(001)-oriented InVO4-V surface, thickness t = 4.9 Å | r2SCAN | calculated smallest direct gap: 3.071 eV
InGaS2Se (Cmc21, orthorhombic) | rVV10 | calculated smallest direct gap: 1.104 eV
NaLiZnSe2 (C2/m), (110) surface, 7.6 Å film | HISS | calculated smallest direct gap: 3.596 eV
LiCaAs, (001)-oriented film, ~8 Å thick | PBEsol+D3 | calculated smallest direct gap: 0.752 eV
(010)-oriented K2AuAgO4 surface (Amm2, orthorhombic), thickness t = 8.6 Å | HSEsol | calculated smallest direct gap: 2.379 eV
(010)-oriented KLi2Sb surface (Pmmn, orthorhombic), thickness t = 14.0 Å | GW (G0W0@r2SCAN) | calculated smallest direct gap: 2.317 eV
CoVO4 (C2/m, monoclinic) | HSE06 | calculated smallest direct gap: 3.303 eV | hole mass (harmonic mean over directions): 2.730 m_e
MgSb2F8 (C2/m) | N12-SX | calculated smallest direct gap: 6.363 eV
(11-20)-oriented Ge3Si6C surface (R3m, rhombohedral), thickness t = 3.7 Å | HSE06 | calculated smallest direct gap: 1.111 eV
(010)-oriented Y3Sc2InN6 surface (Cmmm, orthorhombic), thickness t = 7.1 Å | HSE06 | calculated smallest direct gap: 2.190 eV
(100)-oriented RaAgSF surface (P4/nmm, tetragonal), thickness t = 6.4 Å | HSE06 | calculated smallest direct gap: 2.363 eV
Rb2O, (10-10)-oriented film, thickness ≈ 14 Å, K substituted for the outermost Rb | PBEsol | calculated smallest direct gap: 0.291 eV
(010)-oriented SrScCuTe3 surface (P21/m, monoclinic), thickness t = 4.2 Å | HSEsol | calculated smallest direct gap: 2.801 eV
Sn3S5Se (P31m, trigonal), isolated sheet, 2-layer slab | HSE06+D3 | calculated smallest direct gap: 2.380 eV | hole mass (harmonic mean over directions): 0.448 m_e
SbS2 (C2/m, monoclinic), isolated sheet, 1 monolayer | HSE06+D3 | calculated smallest direct gap: 2.870 eV
(100)-oriented Ba2SrS3 surface (Immm, orthorhombic), thickness t = 11.0 Å | vdW-DF3-opt2 | calculated smallest direct gap: 1.631 eV